With r²SCAN+U, we obtain for rhombohedral TlFeF6 [R-3] a density of 5.59 g/cm³. With r²SCAN, we obtain for tetragonal LiPdBe [P4/nmm] a density of 5.24 g/cm³, an energy above competing phases of 115 meV/atom, a cohesive energy of 3.44 eV/atom and a states at Fermi level of 0.23 per eV per atom. Calculations on tetragonal CsOsO4 [I4_1/a] with r²SCAN yield a density of 4.96 g/cm³ and a cohesive energy of 4.76 eV/atom. With PBE, we obtain for Ag2SeS4 [C2] a density of 3.69 g/cm³, an energy above competing phases of 79 meV/atom and a cohesive energy of 2.80 eV/atom.